r²SCAN+rVV10 predicts that a loss peak (mostly the bend of OH bonded to Hf and Si) in the infrared difference spectrum (after less before, reacting groups only, field normal to the surface, 20 cm-1 line width) of the step O-HfCl3* + tBuOH → O-HfCl2(OtBu)* + HCl (earlier: HfCl4 binds at O-H and loses Cl as HCl) on OH-terminated α-cristobalite SiO₂(101) with 4.9 single Si-OH groups per nm² (supercell cross-section 1.6 nm²) (remark: not checked against measurements; the product may have lower forms) has an equivalent single-line IR intensity of the bleach (peak-height basis, per cell) of 110 km/mol. r²SCAN+rVV10 gives a loss peak (mostly the symmetric stretch of H bonded to Mo and Si; the lower in wavenumber of 2 such) in the infrared difference spectrum (after less before, reacting groups only, field normal to the surface, 20 cm-1 line width) of the step SiH2Cl* → SiH2* + Cl* (earlier: SiH2Cl2 dissociates at its bond to Cl) on clean Mo(110) surface (supercell cross-section 1.1 nm²) (remark: not checked against measurements; the product may have lower forms) an equivalent single-line IR intensity of the bleach (peak-height basis, per cell) of 5.6 km/mol.